| crystal | space group | functional | result |
|---|---|---|---|
| Li$_2$Mn$_2$CrO$_6$ (lithium manganese chromium oxide) | P2$_1$ | r2SCAN+U | magnetic moment 0.00 μB/atom |
| Nb$_2$Ir$_2$InSb (niobium iridium indium antimonide) | I$\bar{4}$2d | DFT (r2SCAN) | electron mass (in the ab plane) 0.29 m_e; electron mass (along c) 0.52 m_e |